1. Ba2SrPd2 (space group Immm): r2SCAN abs. cross section per particle volume (small sphere in water, 400–700 nm) 24 μm²/μm³, abs. cross section per particle volume (small sphere in water, 700–1350 nm) 8.8 μm²/μm³
2. Zn$_2$Au (space group I4/mmm, tetragonal): r2SCAN abs. cross section per particle volume (small sphere in water, 400–700 nm) 15 μm²/μm³, abs. cross section per particle volume (small sphere in water, 700–1350 nm) 1.7 μm²/μm³
3. Zr5Ni4P4 (space group I4/m): r2SCAN abs. cross section per particle volume (small sphere in water, 400–700 nm) 14 μm²/μm³, abs. cross section per particle volume (small sphere in water, 700–1350 nm) 6.1 μm²/μm³
4. AlSr$_2$Si$_2$ (space group C2/m, monoclinic): r2SCAN abs. cross section per particle volume (small sphere in water, 400–700 nm) 13 μm²/μm³, abs. cross section per particle volume (small sphere in water, 700–1350 nm) 9.6 μm²/μm³
5. Ga$_8$Pt$_6$Ge (space group R$\bar{3}$, rhombohedral): r2SCAN abs. cross section per particle volume (small sphere in water, 400–700 nm) 13 μm²/μm³, abs. cross section per particle volume (small sphere in water, 700–1350 nm) 4.7 μm²/μm³
6. Zn$_9$Rh$_2$Ca$_3$ (space group Immm, orthorhombic): r2SCAN abs. cross section per particle volume (small sphere in water, 400–700 nm) 23 μm²/μm³, abs. cross section per particle volume (small sphere in water, 700–1350 nm) 4.0 μm²/μm³
7. Au$_3$CuLa$_2$ (space group Fmmm, orthorhombic): r2SCAN abs. cross section per particle volume (small sphere in water, 400–700 nm) 31 μm²/μm³, abs. cross section per particle volume (small sphere in water, 700–1350 nm) 4.2 μm²/μm³
8. AgCu$_2$La (space group R$\bar{3}$m, rhombohedral): r2SCAN abs. cross section per particle volume (small sphere in water, 400–700 nm) 24 μm²/μm³, abs. cross section per particle volume (small sphere in water, 700–1350 nm) 5.3 μm²/μm³